r²SCAN gives an O atom (bonded to 1 In, 1 Ga and 2 Zn; 3.59 Å from the defect) at interstitial H (charge -1; as a hydroxyl; nearest metals Zn at 2.5 Å, Ga at 2.6 Å, Zn at 2.6 Å, Ga at 2.8 Å and In at 2.8 Å) in a-InGaZnO$_4$ (cooling rate 270 K/ps) (remark: such values missed their lab check; a learned potential made the glass; it may ionize in a larger cell; metals trap two of the electrons, and in HSE06 such forms are almost never as stable as charge +1) a C_Q (e²qQ/h) of ¹⁷O of 3.83 MHz and a η (EFG) of 0.19.